Task: estimate the r2SCAN result for Ca₂Ir₄Ge₃Si (#115).
Answer: volume 17.7 A^3/atom

Q: What does r²SCAN+U give for quadruple perovskite CaCu₃Mn₄O₁₂ (#204)?
A: The G is 132 GPa, the elastic modulus is 330 GPa, the negative ratio of transverse to axial strain is 0.25, the ρ is 5.72 g/cc, the K is 220 GPa and the universal elastic anisotropy index is 0.11.